At the r2SCAN meta-GGA level, an O atom (bonded to 2 Ga and 1 Zn; 2.97 Å from the defect) at an O vacancy (charge +2; the missing O was bonded to 2 Ga and 2 Zn; nearest metals Zn at 1.8 Å, Zn at 2.5 Å, Ga at 2.5 Å, Ga at 2.6 Å and Zn at 3.5 Å) in InGaZnO4 (amorphous, low density, 5.24 g/cm³) (remark: such values missed their lab check; a learned potential made the glass; includes a lasting rearrangement of the glass; the sign means little, as η is near 1) shows a NQCC C_Q for ¹⁷O of -4.91 MHz and a quadrupolar asymmetry parameter η_Q of 1.